At the DFT (r2SCAN) level, an In atom (neighbours O at 2.11, 2.14, 2.21, 2.24, 2.31 and 2.40 Å; nearest metal Zn at 2.90 Å; 3.91 Å from the defect) at an O vacancy (charge +1; the missing O was bonded to 2 In and 2 Zn; nearest metals Zn at 2.0 Å, In at 2.1 Å, In at 2.3 Å, Zn at 2.4 Å and In at 3.2 Å) in a-In–Ga–Zn–O with cation ratio In:Ga:Zn = 1:1:2 (remark: a learned potential made the glass; this form is never the stable one in HSE06) shows a Ns↑ − Ns↓ in the atom's PAW sphere of 0.004 electrons, an on-site p spin magnetisation within the PAW radius of 0.000 electrons and a net spin of d character in the atom's projector augmented-wave sphere of 0.000 electrons. According to LC-ωPBE-D3(BJ)/SMD//B3LYP-D4, aq. HO2⁻ oxidation of SiH2(OH)-Si(OH)3 (Si-Si bond, Si cluster model) (multistep oxidation in 1 M etchant with 3 extra explicit solvent waters) (remark: this method missed its lab check; the change with temperature is unreliable) has a log10 of the pseudo-first-order Eyring rate constant per bond in s⁻¹ at 80 °C and 1 mol/L etchant of 4.9. At the RPBE level, cubic cobalt silicide CoSi2 (space group Fm-3m, #225) (CaF2 prototype, tensile axis ∥ [110], all other σij = 0) (remark: not checked against measurements; in r2SCAN an instability sets in before the peak; the crystal gives way abruptly) shows an engineering strain at the peak of the tensile stress–strain curve of 14.7 %. According to DFT-LDA, polar orthorhombic (Pca21) ZrO2 with Ce on 18.8% of the cation sites (stress-free, one quasi-random Zr26Ce6O64 cell, single domain, axis 1 the long one and 3 along the polarization as counted from fluorite) (remark: not checked against measurements) has an elastic stiffness constant C44 of 74 GPa, an elastic stiffness constant C55 of 71 GPa and an elastic stiffness constant C66 of 100 GPa. According to r2SCAN+rVV10//rev-vdW-DF2, the CH3CO* fragmentation step giving CH3* + CO* on an Ru(0001) slab (remark: the same calculation in rev-vdW-DF2 missed its lab check) has an ETS − EIS, with the adsorbed reactant as initial state of 0.83 eV. According to r2SCAN on r2SCAN+rVV10 geometries, a surface C atom (bonded to 4 Si, and to Ru of the adsorbate; 0.6 Å below the adsorbate-free surface's top heavy atom) beside reacted RuO4 (split into ORu (on C and Si) and 3 × OH (with H from the slab, on Si)) on 4H-SiC(0001) surface with each topmost Si atom capped by one H atom (at a coverage of 1.02/nm²) (remark: other products may be lower) has a net Bader charge of the carbon atom in the ground state of -2.66 e and a net Bader charge of the core-ionized carbon atom, core-hole charge included of -2.32 e. According to r2SCAN-D4//ωB97X-D3(BJ), gaseous WCl5(NHMe) (name: pentachloro(methylamido)tungsten) (remark: not checked against measurements) has an ionization energy without geometry relaxation of 9.49 eV, a vertical electron affinity of 3.14 eV, an EA_ad of 3.43 eV and an E(neutral) − E(anion) at the anion's equilibrium geometry of 3.51 eV. According to CCSD(T)//ωB97X-D3(BJ), the W(NO)⁺ + CO + 2e⁻ channel in electron ionization of gas-phase W(CO)(NO) (remark: not checked against measurements; some of this molecule's thresholds have a large triples correction; spin-contaminated; a ground state's spin is unsure) has a 0 K thermochemical threshold energy of 9.70 eV. At the rev-vdW-DF2 level, AlMe2Cl adsorbed on Mo(110), with half a layer of O in threefold hollows (2×1) (intact molecule, surface coverage 0.89 nm^-2) (remark: not checked against measurements; at best metastable, as a reacted form is lower in r2SCAN+rVV10) shows an adsorption energy relative to ½ [AlMe2Cl]2 of -1.22 eV. At the DFT-LDA level, P21/c Hf0.5Zr0.5O2 with 18.8% of the cations replaced by Y, charge-balanced by O vacancies at 4.69% site concentration (σ = 0, single SQS configuration, Hf13Zr13Y6O61) (remark: not checked against measurements) shows a mean electronic dielectric constant of 4.88. According to CCSD(T) with measured sublimation enthalpies and rev-vdW-DF2's formation energy of the solid, the reaction RhH(PF3)4(g) + AlCl3(g) + H2(g) → RhAl(s) + 4 PF3(g) + 3 HCl(g) has a ΔH_rxn(298 K) of 2.89 eV. According to DFT (r2SCAN), a pair made of substitutional C on the N site and substitutional Ge on the Al site in wurtzite AlN (space group P63mc, #186) (charge 0, atom: Al with 3 N at 1.90 to 1.91 Å and 1 C at 1.92 Å, 1.9 Å from the defect) has a net Bader charge on Al in the ground state of 2.39 e and a shift in the QTAIM atomic charge of Al from its value in the defect-free crystal of -0.02 e. At the PBE0-D3(BJ)//ωB97X-D3(BJ) level, the gas-phase ion-pair dissociation e⁻ + SnCl3I → SnCl3⁺ + I⁻ + e⁻ (remark: not checked against measurements) shows a 0 K thermochemical threshold energy of 8.14 eV. According to HSE06-D3//r2SCAN+rVV10, atomic hydrogen on the bare InP(110) surface (surface coverage 0.68 /nm²) (remark: the same calculation in r2SCAN+rVV10 missed its lab check) has an adsorption energy, negative when adsorption is favourable of -1.99 eV and an adsorption energy per half H2 molecule consumed, free H2 as reference of 0.28 eV. At the scalar-relativistic r2SCAN level, an isolated system of one neutral titanium atom and one neutral lutetium atom (lowest state found, φ defined by V(r) = (Z_1Z_2e²/4πε_0r)φ(r)) (remark: not checked against measurements) shows a V(r)/[Z₁Z₂e²/(4πε₀r)] at a separation of 0.3 Å of 0.117, a V(r)/[Z₁Z₂e²/(4πε₀r)] at a separation of 0.35 Å of 0.0911, a V(r)/[Z₁Z₂e²/(4πε₀r)] at a separation of 0.4 Å of 0.0710, a V(r)/[Z₁Z₂e²/(4πε₀r)] at a separation of 0.45 Å of 0.0554, a V(r)/[Z₁Z₂e²/(4πε₀r)] at a separation of 0.5 Å of 0.0437 and a V(r)/[Z₁Z₂e²/(4πε₀r)] at a separation of 0.6 Å of 0.0284. According to scalar-relativistic r2SCAN, an isolated system of one neutral silver atom and one neutral platinum atom (μ < 0 if Pt is δ−, lowest-energy electronic solution found) has a dipole moment μ at an interatomic distance of 0.9 Å of 0.64 D, a dipole moment μ at an interatomic distance of 1 Å of 1.92 D, a dipole moment μ at an interatomic distance of 1.1 Å of -0.86 D, a dipole moment μ at an interatomic distance of 1.2 Å of 0.94 D, a dipole moment μ at an interatomic distance of 1.3 Å of 1.06 D and a dipole moment μ at an interatomic distance of 1.4 Å of 0.60 D.